Crystal	Space group	Case	Functional	Mean nearest-neighbour (NN) spacing [angstrom]	Film thickness measured between the outermost atomic centers [angstrom]	Closest atom–atom distance [angstrom]
GeSnO4	Cmmm	(010) surface, 6.6 Å film	PBEsol	1.924	6.035	1.838